First-principles data

Crystal & Symmetry & Theory & Remark & Result \\
\hline
lanthanum magnesium antimonide LaMgSb$_{2}$ & P4/nmm & r2SCAN+rVV10 & metallic, and in good metals electrons carry most of the heat & bulk/shear modulus ratio 1.70; compressional wave velocity 4.01 km/s; S-wave velocity V$_{S}$ 2.30 km/s; average sound velocity 2.56 km/s; θ$_{Debye}$ 251 K; minimal lattice thermal conductivity (k$_{min}$) 0.52 W/m·K \\
lanthanum nickel tin germanide La$_{2}$Ni$_{4}$SnGe$_{3}$ & P-4m2 & r²SCAN & - & hyperbolic bandwidth 0.00 eV; avg. Im ε$_{inter}$ for λ from 800 to 2500 nm 28 \\
Cs$_{2}$SiTeSe$_{2}$ & C2/m & r2SCAN+rVV10 & - & Te 5p-band center vs. VBM (occupied states) -0.98 eV; number of 4p electrons per selenium atom in filled states 4.8; Se 4p-band center vs. VBM (occupied states) -2.07 eV \\
intermetallic Ca$_{5}$Rh$_{2}$Ag & I4/mcm & r²SCAN & - & elastic stiffness constant C$_{11}$ 65.1 GPa; elastic stiffness constant C$_{12}$ 30.4 GPa; elastic stiffness constant C$_{13}$ 26.8 GPa; elastic stiffness constant C$_{33}$ 40.8 GPa; elastic stiffness constant C$_{44}$ 17.7 GPa; elastic stiffness constant C$_{66}$ 23.7 GPa \\
lanthanum indium selenide La$_{5}$InSe$_{4}$ & I4/m & r2SCAN+rVV10 & - & elastic stiffness constant C$_{11}$ 144 GPa; elastic stiffness constant C$_{12}$ 35.8 GPa; elastic stiffness constant C$_{13}$ 18.2 GPa; elastic stiffness constant C$_{33}$ 161 GPa; elastic stiffness constant C$_{44}$ 19.9 GPa; elastic stiffness constant C$_{66}$ 38.7 GPa \\
ordered Zr$_{0.5}$Ti$_{0.5}$Nb$_{7}$ & Cmmm & r²SCAN & - & L* 78; a* (CIELAB colour) 2; CIELAB yellow-blue coordinate b* 0.00; colour coordinate C* (CIELAB) 2 \\
Ag$_{2}$SiSe$_{3}$ & Cc & r2SCAN+rVV10 & - & elastic stiffness constant C$_{11}$ 45.5 GPa; elastic stiffness constant C$_{12}$ 24.0 GPa; elastic stiffness constant C$_{13}$ 21.2 GPa; elastic stiffness constant C$_{22}$ 94.7 GPa; elastic stiffness constant C$_{23}$ 46.0 GPa; elastic stiffness constant C$_{33}$ 85.0 GPa \\
Mn$_{2}$CrTi$_{3}$(PO$_{4}$)$_{6}$ & R3 & r2SCAN+U & - & mean atomic volume 12 Å³/atom \\
Y3Zn3Al & C2/m & r²SCAN & - & real part of the dielectric function at 633 nm -6.5; Im(ε) at 633 nm 12 \\
sodium copper uranium sulfide NaCuUS$_{3}$ & Cmcm & r²SCAN & - & conduction-band effective mass along c 1.2 m₀; m$_{e}$*[100] 4.1 m₀; electron effective mass m$_{e}$* along the b direction 17 m₀ \\
intermetallic La$_{3}$ZnSn$_{2}$ & Pnma & r²SCAN & - & mean Bader atomic volume of lanthanum 27.4 Å3; mean Bader atomic volume of zinc 23.7 Å3; mean Bader atomic volume of tin 40.1 Å3 \\
intermetallic Ti$_{2}$Mo$_{6}$Al & C2/m & r²SCAN & metallic, and in good metals electrons carry most of the heat & bulk/shear modulus ratio 2.73; compressional wave velocity 6.16 km/s; S-wave velocity V$_{S}$ 3.06 km/s; average sound velocity 3.43 km/s; θ$_{Debye}$ 408 K; minimal lattice thermal conductivity (k$_{min}$) 1.1 W/m·K \\
intermetallic Sc$_{2}$Co$_{3}$Al & P6$_{3}$/mmc & r²SCAN & - & unsigned quadrupole coupling constant (QCC) of Co 9.34 MHz; maximum cobalt nuclear quadrupole resonance (NQR) frequency 2.00 MHz; EFG tensor eigenvalue V$_{zz}$ for Al -1.13 ×10²¹ V/m²; aluminum electric field gradient (EFG) asymmetry parameter 0.00; unsigned quadrupole coupling constant (QCC) of Al 3.99 MHz; maximum aluminum nuclear quadrupole resonance (NQR) frequency 1.20 MHz \\
barium copper zinc phosphide BaCuZnP$_{2}$ & C2/m & r²SCAN & elastically unstable & ρ$_{calc}$ 5.01 g cm⁻³ \\
intermetallic Dy$_{3}$Ir$_{3}$Ga$_{8}$ & Immm & r²SCAN & - & mean Bader atomic volume of dysprosium 16.4 Å3; mean Bader atomic volume of iridium 21.4 Å3; mean Bader atomic volume of gallium 17.0 Å3 \\
SrTiGe$_{2}$O$_{7}$ & C2 & r²SCAN & - & number of 2p electrons per oxygen atom in filled states 5.0; O 2p-band center vs. VBM (occupied states) -2.19 eV \\